{"formula": "adsorbate-free β-Si3N4(0001) surface", "case": "band of the rock of CH3 bonded to Si (the 3rd highest in wavenumber of 3 such; one mode per cell) at the reacting site after the step SiMe3(NMe2) → SiMe3* + NMe2*, computational cell 1.5 nm² in area", "xc": "r²SCAN+rVV10", "remark": "the product may have lower forms", "proportion of the band due to the named motion [%]": 76}
{"formula": "α-cristobalite SiO2(101) with 4.9 single silanols per nm²", "case": "band of the rock of CH3 bonded to Al (the lower in wavenumber of 2 such; 2 modes per cell) at the reacting site after the step Hf-O-H* + AlMe3 → Hf-O-AlMe2* + CH4 (earlier: HfCl4 binds at O-H and loses Cl as HCl, then H2O replaces the grafted group's Cl with OH, releasing HCl (three times)), 1.6 nm² cell", "xc": "r²SCAN+rVV10", "remark": "the product may have lower forms", "proportion of the band due to the named motion [%]": 55}
{"formula": "otherwise H-passivated (110) surface of Si", "case": "band of the bend of SiH bonded to Ge and two Si (mixed with the bend of SiH bonded to three Si; 2 modes per cell) at the reacting site after the step SiHCl3(g) → SiHCl2* + Cl* (at two bonded surface atoms (bare Ge and bare Ge)), computational cell 1.3 nm² in area", "xc": "r²SCAN+rVV10", "remark": "the product may have lower forms", "proportion of the band due to the named motion [%]": 79}
{"formula": "pristine Ir(111)", "case": "band of the bend of CH bonded to two C and Ir (mixed with the C-C stretch of CH bonded to two C and Ir; the 4th highest in wavenumber of 5 such; 4 modes per cell) at the reacting site before the step C5H5* + H* → CpH (earlier: CpH dissociates at a bond to H), computational cell 1.0 nm² in area", "xc": "r²SCAN+rVV10", "proportion of the band due to the named motion [%]": 73}